Calculated properties

Ca4Si2SeS7 [No. 6] was studied in r²SCAN, where its direction-averaged hole mass mh (harmonic mean) equals 1.045 m0, its maximum phonon frequency at Γ (simulation cell) equals 544.6 cm⁻¹ and its mixing energy relative to Ca2SiS4 and Ca2SiSe4 in the Ama2 structure equals 12.98 meV atom⁻¹.
MgBe3Se3Te [Pmm2] was studied in rMS-RPBEl, where its direction-averaged hole mass mh (harmonic mean) equals 0.464 m0.
SrZn2O3 [No. 71] was studied in r2SCAN+D4, where its direction-averaged hole mass mh (harmonic mean) equals 1.036 m0.
Within r²SCAN, K2Li2ZrSe4 [No. 21] is found to have a direction-averaged hole mass mh (harmonic mean) of 0.934 m0 and a maximum phonon frequency at Γ (simulation cell) of 434.0 cm⁻¹.
Li2SrSe2 [No. 164] was studied in TASK, where its direction-averaged hole mass mh (harmonic mean) equals 0.652 m0.
Within WC, K2LiAs [R3m] (remark: doubtful) is found to have a direction-averaged hole mass mh (harmonic mean) of 0.281 m0.
K3Na2AgTe3 [Amm2] was studied in r²SCAN, where its direction-averaged hole mass mh (harmonic mean) equals 0.573 m0.
HfPt2O6 [No. 162] was studied in r²SCAN (remark: doubtful), where its direction-averaged hole mass mh (harmonic mean) equals 2.155 m0.
Within TM, Cd4S3Te [Pm] is found to have a direction-averaged hole mass mh (harmonic mean) of 0.295 m0.
Zn3Mg3Se5Te [No. 156] was studied in r²SCAN, where its direction-averaged hole mass mh (harmonic mean) equals 0.493 m0.
Ir4P4Te3S [R3] was studied in r²SCAN, where its direction-averaged hole mass mh (harmonic mean) equals 0.390 m0, its maximum phonon frequency at Γ (simulation cell) equals 403.2 cm⁻¹ and its mixing energy relative to IrPTe and IrPS in the P213 structure equals 63.25 meV atom⁻¹.
LiAg2Ga3O6 [No. 12] was studied in r²SCAN, where its direction-averaged hole mass mh (harmonic mean) equals 1.436 m0, its Voigt–Reuss–Hill shear modulus equals 42.89 GPa, its E_VRH equals 117.2 GPa, its maximum phonon frequency at Γ (simulation cell) equals 690.1 cm⁻¹, its νH equals 0.367 and its polycrystalline longitudinal sound velocity equals 5.697 km s⁻¹.
ZnIn2SSe3 [P1] was studied in r²SCAN, where its direction-averaged hole mass mh (harmonic mean) equals 0.352 m0.
Mg5HgO6 [No. 38] was studied in BLYP+D3(BJ), where its direction-averaged hole mass mh (harmonic mean) equals 1.633 m0.
Within r2SCAN+D3(BJ), Sr2CdMoO6 [No. 87] (remark: doubtful) is found to have a direction-averaged hole mass mh (harmonic mean) of 4.097 m0.
Within PBEsol, Ca2PtO4 [No. 65] (remark: doubtful) is found to have a direction-averaged hole mass mh (harmonic mean) of 1.655 m0.
Sc2YAlO6 [No. 148] was studied in PBEsol (remark: doubtful), where its direction-averaged hole mass mh (harmonic mean) equals 1.460 m0.
In3GaAlP5 [No. 44] was studied in r²SCAN, where its direction-averaged hole mass mh (harmonic mean) equals 0.231 m0.
Within revTPSS, PbZn3O4 [No. 115] is found to have a direction-averaged hole mass mh (harmonic mean) of 1.382 m0.
half-Heusler ZrNiGe [F-43m] was studied in LDA (VWN), where its direction-averaged hole mass mh (harmonic mean) equals 0.597 m0.
GaB4As2P2Sb [No. 1] was studied in PBEsol, where its direction-averaged hole mass mh (harmonic mean) equals 0.255 m0, its Voigt–Reuss–Hill shear modulus equals 101.9 GPa, its E_VRH equals 240.1 GPa, its maximum phonon frequency at Γ (simulation cell) equals 721.5 cm⁻¹, its mixing energy relative to GaB4P4Sb and GaB4As4Sb in the I-4 structure equals 2.372 meV atom⁻¹ and its νH equals 0.178.
Within r²SCAN, La2Al2SeS3 [No. 8] is found to have a direction-averaged hole mass mh (harmonic mean) of 0.331 m0, a maximum phonon frequency at Γ (simulation cell) of 390.1 cm⁻¹ and a mixing energy relative to LaAlSe2 and LaAlS2 in the Pm structure of 19.89 meV atom⁻¹.
Within PBEsol, Cd3Al2Se6 [No. 146] is found to have a direction-averaged hole mass mh (harmonic mean) of 0.513 m0, a Voigt–Reuss–Hill shear modulus of 15.21 GPa, an E_VRH of 39.82 GPa, an elastic stiffness coefficient c11 of 50.22 GPa, an elastic stiffness coefficient c12 of 23.30 GPa and an elastic stiffness coefficient c13 of 24.01 GPa.
Within TASK, ordered SrTe0.25Se0.75 [No. 166] is found to have a direction-averaged hole mass mh (harmonic mean) of 0.675 m0.